According to MACE-MPA-0 (machine-learned potential), InNiO3 (space group Pnma) (remark: without LO-TO splitting) has a highest Γ-point phonon frequency of 540 cm^-1.

According to PBEsol, Fe3B2 (space group P4/mbm) (remark: without LO-TO splitting) has a highest Γ-point phonon frequency of 701 cm^-1.

At the SevenNet-l3i5 (machine-learned potential) level, CsNaHgF6 (space group P312) (remark: without LO-TO splitting) shows a highest Γ-point phonon frequency of 477 cm^-1.

According to MACE-MPA-0 (machine-learned potential), Li2IrSi3 (space group P63/mmc) (remark: without LO-TO splitting) has a highest Γ-point phonon frequency of 381 cm^-1.

At the PBEsol level, Sc2ZrNiAu2Al3 (space group Amm2) (remark: without LO-TO splitting) shows a highest Γ-point phonon frequency of 312 cm^-1.

According to SevenNet-0 (machine-learned potential), CoNi2Ga3 (space group P4/mmm) (remark: without LO-TO splitting) has a highest Γ-point phonon frequency of 220 cm^-1.

At the PBEsol level, Fe2Co3Ge (space group P-3m1) (remark: without LO-TO splitting) shows a highest Γ-point phonon frequency of 268 cm^-1.

According to PBEsol, Sr2InSn (space group Fm-3m) (remark: without LO-TO splitting) has a highest Γ-point phonon frequency of 116 cm^-1.